Calculated properties

Within vdW-DF-cx, HfAu4Cd in C2/m (on the lattice of HfAu4Zn) is found to have a density of states within about 0.2 eV of the Fermi level of 0.300 states/eV per atom.
RuPbO3 in No. 11 (external pressure of 4 GPa) was studied in r2SCAN+D3(BJ), where its hole mass (harmonic mean over directions) equals 0.507 m_e.